{"compound": "TiW (100) [bcc (100)] on BaAl2Te4 (100)", "method": "r2SCAN+rVV10", "remark": "this method failed a lab check: work of separation", "work of interfacial separation [J/m²]": 1.05}
{"compound": "V3Sn (110) on Nb3Si2 (110), fit 2", "method": "r2SCAN+rVV10", "work of interfacial separation [J/m²]": 5.32, "shortest interatomic distance across the interface [angstrom]": 2.39, "work function difference (V3Sn minus Nb3Si2) [eV]": -0.772}